Calculated properties

Within r²SCAN molecular dynamics, a struck Mg lattice atom in MgO [Fm-3m] (single 67.5 eV recoil event, 6 O nearest neighbours, 184-atom supercell at 0 K, initial velocity ~3° from [111] and 52° from the vector to one of those neighbours, aimed to miss the O atom 3.6 Å ahead by 0.2 Å) is found to have a time at which the potential energy reaches its maximum of 49.2 fs, a PKA displacement at the potential energy maximum of 3.12 Å, a d_min(Mg–Mg) reached in the cell of 1.72 Å, a minimum Mg–O distance reached in the cell of 1.09 Å and a d_min(O–O) reached in the cell of 1.19 Å.